DFT results

At the rMS-RPBEl level, a sheet of BiSb5Se6Te3 (Cm) (2 layers) shows an electron affinity of 4.57 eV.

At the r²SCAN level, a Na-on-Sr substitution in SrAl4O7 (C2/c, No. 15) (sublattice concentration 1/4) shows a total spin magnetic moment of the cell of 1 μB and a largest single-site spin moment (m_max) of 0.444 μB.

At the r²SCAN level, RuO2 (P42/mnm) shows a density of electronic states g(E) within roughly 0.4 eV on either side of the Fermi level of 0.596 states/eV per atom.

According to GGA-PBEsol, a Li-on-vanadium substitution in D022 VAl3 (sublattice concentration 1/9) has a substitution energy E_sub of 1.22 eV.